Simulation summary

When a (10-10) slab of Sc3RuPt2 (about 12 Å thick ({211} on the underlying cubic axes), with Cu for the outermost Pt) is calculated with vdW-DF-C09 (remark: doubtful), the density of electronic states g(E) within roughly 0.2 eV on either side of the Fermi level is 0.542 states/eV per atom.

We ran PET-OMat-S (machine-learned potential) on a substitutional manganese impurity at the scandium site (MnSc) in ScHfPd6 (space group #194) (1 in 4) and found that its substitution energy E_sub is 2.55 eV.

When a substitutional tin impurity at the niobium site (SnNb) in SrAlNbO5 (space group #15) (1 in 4) is calculated with PBEsol, the computed largest energy gap near the Fermi level is 3.486 eV and the computed gap between the highest occupied and lowest unoccupied levels is 0.000 eV.

We ran SCAN on a Mg2MnGaN4(110) slab (space group #31) (8.5 Å film) (remark: doubtful: it includes the strain energy of another functional's geometry) and found that its surface energy γ is 1.42 J m⁻².

We ran r²SCAN+SOC on Ta4Nb3 (space group #191) and found that its density of electronic states g(E) within roughly 0.4 eV on either side of the Fermi level is 0.907 states/eV per atom.

We ran PBEsol+D3(BJ) on a B2NP(110) slab (space group #26) (12.5 Å film) (remark: doubtful: it includes the strain energy of another functional's geometry) and found that its surface energy γ is 1.02 J m⁻².

When a KCaClBr2(100) slab (space group #63) (8.4 Å film) is calculated with HSE06, the ionization energy is 6.78 eV.

When a neutral copper-on-platinum antisite defect (CuPt) (5-fold site) in Y2Pt3CuGa4 (space group #115) (30-atom cell) is calculated with HSE12s, the density of electronic states g(E) within roughly 0.4 eV on either side of the Fermi level is 0.429 states/eV per atom.